Compound  Symmetry  Theory  Result  experiment
rhombohedral La2Ir5B2  R-3m  DFT (r2SCAN)  density 14.77 g/cm³; energy above competing phases -18 meV/atom; cohesive energy 6.98 eV/atom; states at Fermi level 0.29 per eV per atom  -
orthorhombic Rh3Zn5  Cmmm  r2SCAN+rVV10  bulk modulus 178 GPa  -
RbAu  Cmcm  DFT (r2SCAN)  net moment 0.00 μB per atom  -
tetragonal Ca2MgWO6  I4/m  DFT (r2SCAN)  net moment 0.00 μB per atom  -
ilmenite CdSnO3  R-3  r2SCANh  volume 12.9 Å³ per atom  -
orthorhombic LiGaGe2  C2221  DFT (r2SCAN)  calculated band gap 0.33 eV  -
CdSnAs2  Pmc21  DFT-PBE  energy of formation -0.12 eV per atom  CdSnAs2 (I-42d): formation enthalpy -60.7 kJ/mol
hexagonal Fe3Al2Ge  P6/mmm  DFT (r2SCAN)  density 5.56 g/cm³; cohesive energy 4.31 eV/atom; states at Fermi level 0.356 per eV per atom  -
cubic PdHg  Pm-3m  DFT (r2SCAN)  energy of formation -0.21 eV per atom  PdHg (P4/mmm): formation enthalpy -11.3 kcal/mol
tetragonal Mn2IrPt  I4/mmm  DFT-PBE  density 14.79 g/cm³; cohesive energy 5.52 eV/atom; states at Fermi level 0.81 per eV per atom  -
BaAu2O4  I41/a  r2SCAN+rVV10  density 9.35 g/cm³; cohesive energy 4.29 eV/atom  -
tetragonal K3Ir2O7  I4/mmm  DFT (r2SCAN)  volume 13.5 Å³ per atom  -